When P11S7Se58Te24 glass is calculated with r2SCAN+rVV10 (remark: a learned potential made the glass), the density is 4.363 g/cm³, the modulus of elasticity in tension is 14.1 GPa, the average CN is 2.18, the mean bond length is 2.426 Å and the formation energy per atom is 0.0525 eV atom⁻¹.
When Ni0.5W0.1B0.4 glass is calculated with r²SCAN (remark: a learned potential made the glass), the density is 9.367 g/cm³, the average CN is 11.3, the mean bond length is 2.322 Å and the formation energy per atom is -0.109 eV atom⁻¹.
We ran r2SCAN with HSE06's shift on ZrO2-La2O3-TiO2 glass (28.6 mol% TiO2 and 14.3 mol% La2O3, balance ZrO2) (remark: a learned potential made the glass) and found that its calculated optical gap E_opt from Tauc extrapolation is 4.47 eV and its index of refraction (n) for 633 nm light is 2.199.
We ran r2SCAN with HSE06's shift on amorphous Si67B33 oxide (remark: a learned potential made the glass) and found that its calculated optical gap E_opt from Tauc extrapolation is 8.30 eV and its index of refraction (n) for 633 nm light is 1.458.
We ran r²SCAN on amorphous W67B33 (remark: a learned potential made the glass) and found that its density is 16.35 g/cm³, its average CN is 11.7, its mean bond length is 2.633 Å and its formation energy per atom is 0.0680 eV atom⁻¹.
We ran r²SCAN on amorphous B37Si32Y31 oxide (remark: a learned potential made the glass) and found that its low-frequency dielectric constant is 8.07.
We ran a learned potential on As44Ge15S41 glass and found that its density is 3.450 g/cm³, its total atomic number density is 36.44 atoms/nm³ and its mean coordination number (MCN) is 2.743.
We ran r2SCAN with HSE06's shift on Ge30P10Se17Te43 glass (remark: a learned potential made the glass) and found that its index of refraction (n) for 1550 nm light is 4.039.